DFT results

In-Ga-O in the amorphous phase (In:Ga at. ratio 1:1), O atom (bonded to 1 In and 2 Ga; 3.84 Å from the defect) (the higher in coupling of 2 such) at an O vacancy with one H 2.4 Å away (charge -1; as H on metal; the missing O was bonded to 1 In and 2 Ga; the metals nearest to the vacant site are Ga at 1.3 Å, In at 1.9 Å, Ga at 2.2 Å, Ga at 3.6 Å and In at 3.6 Å) | LAK on r2SCAN geometries (remark: such values missed their lab check; a learned potential made the glass; metals trap two of the electrons, and in HSE06 such forms are almost never as stable as charge +1) | NQCC C_Q for ¹⁷O 5.07 MHz
In-Zn-O in the amorphous phase (In:Zn at. ratio 2:1), O atom (bonded to 2 In and 1 Zn; 3.17 Å from the defect) at interstitial H (charge -1; as H on metal; nearest metals In at 1.8 Å, In at 1.9 Å, In at 3.0 Å, In at 3.4 Å and Zn at 3.7 Å) | LAK on r2SCAN geometries (remark: such values missed their lab check; a learned potential made the glass; usually not the lowest form at this charge; includes a lasting rearrangement of the glass) | NQCC C_Q for ¹⁷O 4.15 MHz
In-Ga-Zn oxide (amorphous, 2:3:1 metal atomic ratio), O atom (neighbours Ga at 1.94 Å (which has 4 O), Zn at 2.05 Å (4 O), In at 2.20 Å (6 O), In at 2.22 Å (5 O); 2.48 Å from the defect) at an O vacancy holding one H (charge -1; as H on metal; the missing O was bonded to 1 In and 2 Ga; nearest metals In at 1.8 Å, Ga at 1.8 Å, Ga at 2.4 Å, Zn at 2.8 Å and In at 2.9 Å) | LAK on r2SCAN geometries (remark: such values missed their lab check; a learned potential made the glass; metals trap two of the electrons, and in HSE06 such forms are almost never as stable as charge +1) | NQCC C_Q for ¹⁷O 2.40 MHz | EFG asymmetry parameter η 0.21
amorphous Ga-Zn oxide (Ga:Zn = 5:1), O atom (bonded to 3 Ga; 3.30 Å from the defect) at an O vacancy holding two H (charge +2; as one H on metal and a hydroxyl; the missing O was bonded to 3 Ga; nearest metals Ga at 1.8 Å, Ga at 1.8 Å, Ga at 2.5 Å, Ga at 3.3 Å and Ga at 3.4 Å) | r2SCAN (remark: such values missed their lab check; a learned potential made the glass) | NQCC C_Q for ¹⁷O 6.48 MHz | EFG asymmetry parameter η 0.22
In-Zn-O in the amorphous phase (In:Zn at. ratio 5:1), O atom (bonded to 3 In and 1 Zn; 3.52 Å from the defect) at an O vacancy (charge +2; the missing O was bonded to 3 In and 1 Zn; nearest metals Zn at 2.1 Å, In at 2.4 Å, In at 2.5 Å, In at 2.6 Å and In at 3.1 Å) | LAK on r2SCAN geometries (remark: such values missed their lab check; a learned potential made the glass) | NQCC C_Q for ¹⁷O 1.39 MHz
In-Ga-O in the amorphous phase (In:Ga at. ratio 1:5), O atom (bonded to 2 In and 1 Ga; 3.66 Å from the defect) at interstitial H (charge -1; as a hydroxyl; nearest metals Ga at 2.3 Å, Ga at 2.6 Å, In at 2.7 Å, Ga at 2.8 Å and Ga at 3.1 Å) | HSE06 on r2SCAN geometries (remark: such values missed their lab check; a learned potential made the glass; metals trap two of the electrons, and in HSE06 such forms are almost never as stable as charge +1) | NQCC C_Q for ¹⁷O 4.46 MHz
Ga2O3 in the amorphous phase, O atom (bonded to 3 Ga; 2.83 Å from the defect) at an O vacancy holding one H (charge +1; as H on metal; the missing O was bonded to 3 Ga; nearest metals Ga at 1.9 Å, Ga at 1.9 Å, Ga at 2.2 Å, Ga at 3.2 Å and Ga at 3.4 Å) | HSE06 on r2SCAN geometries (remark: such values missed their lab check; a learned potential made the glass) | NQCC C_Q for ¹⁷O 5.69 MHz
In-Ga-O in the amorphous phase (In:Ga at. ratio 2:1), O atom (bonded to 2 In and 1 Ga; 3.83 Å from the defect) at an O vacancy (charge +2; the missing O was bonded to 2 In and 1 Ga; nearest metals Ga at 2.1 Å, In at 2.3 Å, In at 2.4 Å, In at 3.4 Å and In at 3.6 Å) | r2SCAN (remark: such values missed their lab check; a learned potential made the glass) | NQCC C_Q for ¹⁷O 4.46 MHz | EFG asymmetry parameter η 0.41
In-Ga-Zn oxide (amorphous, 2:1:1 metal atomic ratio), O atom (bonded to 3 In and 1 Zn; 2.78 Å from the defect) at an O vacancy (charge +2; the missing O was bonded to 2 In, 1 Ga and 1 Zn; nearest metals In at 2.1 Å, Ga at 2.4 Å, In at 2.7 Å, Zn at 2.7 Å and In at 3.5 Å) | r2SCAN (remark: such values missed their lab check; a learned potential made the glass; the sign means little, as η is near 1) | NQCC C_Q for ¹⁷O 1.94 MHz | EFG asymmetry parameter η 0.97
In-Ga-Zn oxide (amorphous, 1:4:1 metal atomic ratio), O atom (bonded to 2 Ga and 1 Zn at 1.81 to 1.91 Å), melt-quench model no. 4, without defects | r2SCAN with semicore states (remark: such values missed their lab check; a learned potential made the glass) | NQCC C_Q for ¹⁷O 6.05 MHz
In-Ga-Zn oxide (amorphous, 3:1:1 metal atomic ratio), O atom (bonded to 3 In and 1 Ga; 3.15 Å from the defect) at interstitial H (charge -1; as H on metal; nearest metals In at 1.7 Å, Ga at 2.4 Å, Ga at 2.9 Å, In at 2.9 Å and In at 3.2 Å) | HSE06 on r2SCAN geometries (remark: such values missed their lab check; a learned potential made the glass; usually not the lowest form at this charge; the sign means little, as η is near 1) | NQCC C_Q for ¹⁷O -1.84 MHz
Ga-Zn-O in the amorphous phase (Ga:Zn at. ratio 1:5), O atom (bonded to 4 Zn; 3.03 Å from the defect) at an O vacancy holding one H (charge -1; as H on metal; the missing O was bonded to 4 Zn; nearest metals Zn at 1.9 Å, Zn at 2.0 Å, Zn at 2.1 Å, Zn at 2.2 Å and Zn at 3.4 Å) | LAK on r2SCAN geometries (remark: such values missed their lab check; a learned potential made the glass; it may ionize in a larger cell; metals trap two of the electrons, and in HSE06 such forms are almost never as stable as charge +1) | NQCC C_Q for ¹⁷O 1.15 MHz